Calculated properties

r2SCAN+rVV10 predicts that ZrRuNiMg (F-43m) has a volume of 15.4 Å³ per atom.
DFT (PBEsol) predicts that ZnHg4Se4Te (I-4m2) (remark: without LO-TO splitting) has a highest zone-center phonon of 191 cm⁻¹.